DFT results

ScNiCuAl (space group F-43m); r2SCAN; mean atomic volume: 14.1 Å3/atom